formula, symmetry, case, method, electron effective mass [electron masses]
Ca3WO6, P21/c, +1.5% biaxial strain in the (100) plane, DFT-PBEsol, 1.10